Formula  Case  Functional  Remark  Result
water-induced Si–Ge bond scission in aqueous Si(GeH3)(OH)F-GeH3 (a molecular model of SiGe)  model with 3 extra explicit waters, reacting associatively in pure water  LC-ωPBE-D3(BJ)/SMD//B3LYP-D4  this method missed its lab check; ωB97M-V's barriers for Ge and SiGe are far above those from measured etch rates  Gibbs energy barrier at 25 °C (largest rise from the reactants or any minimum reached first) 84.4 kJ/mol; log10 of the Eyring rate per bond in s⁻¹ (25 °C, in pure water) -2.0
amorphous In-Ga-O with In:Ga = 3:1  O atom (bonded to 3 In; 3.61 Å from the defect) at an O vacancy (charge 0; the missing O was bonded to 3 In and 1 Ga; nearest metals In at 1.8 Å, In at 2.0 Å, Ga at 2.1 Å, In at 2.7 Å and Ga at 3.7 Å)  r²SCAN  such values missed their lab check; a learned potential made the glass; it may ionize in a larger cell; the sign means little, as η is near 1  quadrupole coupling C_Q of ¹⁷O -2.73 MHz; field-gradient asymmetry η 0.90